DFT results

According to scalar-relativistic PBE0, the Sc + Ga system (two neutral atoms in free space) (lowest electronic state found, relative to the separated-atom limit) (remark: not checked against measurements) has a pair interaction energy at an interatomic distance of 1.8 Å of 3.442 eV, a pair interaction energy at an interatomic distance of 2 Å of 0.923 eV, a pair interaction energy at an interatomic distance of 2.2 Å of -0.367 eV and a pair interaction energy at an interatomic distance of 2.4 Å of -0.980 eV.